Computed values

[DFT-PBEsol] Y substitution for Hf at the (100) twin boundary in m-HfO2, charge state -1, one solute atom per 1.10 nm² (remark: not checked against measurements; no finite-size charge correction): energy change on moving the solute from a substitutional site in bulk HfO2 to the most stable segregation site = -0.05 eV
[DFT-r2SCAN] amorphous In-Zn-O with In:Zn = 1:3, O atom (neighbours Zn at 1.91 Å (which has 3 O), In at 2.11 Å (6 O), Zn at 2.13 Å (4 O), Zn at 2.18 Å (4 O); 2.73 Å from the defect) at an O vacancy (charge +2; the missing O was bonded to 4 Zn; nearest metals Zn at 1.5 Å, Zn at 1.9 Å, Zn at 2.8 Å, Zn at 2.9 Å and Zn at 3.0 Å) (remark: such values missed their lab check; a learned potential made the glass; includes a lasting rearrangement of the glass): ¹⁷O C_Q = -1.77 MHz, EFG tensor asymmetry = 0.81
[PBEsol on rescaled r²SCAN geometries] cubic Mo3Si in Pm-3n, free-standing (100) slab, 0.18 nm thick,, 1 atomic layer, Mo/Si planes on both faces, 300 K, current along the in-plane ⟨100⟩ axis of lower conductance (remark: not checked against measurements; partly reconstructed from the ideal cut; functionals differ widely on its moments; very sensitive to the Fermi level): width-normalized ballistic conductance at ΔE_F = -0.2 eV = 1.60 G₀/nm, width-normalized ballistic conductance at ΔE_F = -0.1 eV = 1.06 G₀/nm, width-normalized ballistic conductance at ΔE_F = +0.1 eV = 2.22 G₀/nm, width-normalized ballistic conductance at ΔE_F = +0.2 eV = 2.90 G₀/nm
[r²SCAN on HSE06 geometries] m-ZrO2, Ti–C complex (Ti_Zr–C_O), charge -1, spin 1/2, on the O site with 4 Zr at a mean 2.21 Å, about C1 symmetry, nucleus: Zr with 6 O at 2.04 to 2.30 Å and 1 C at 2.35 Å, 2.35 Å from the atom with the most spin (remark: hardly checked against measurements for such a metal; this charge is never the stable one; the isotropic part lacks core polarization; in a test radical the isotropic part was over 25% off the all-electron value): ⁹¹Zr anisotropic hyperfine coupling constant b (A∥ = a + 2b) = -15.0 MHz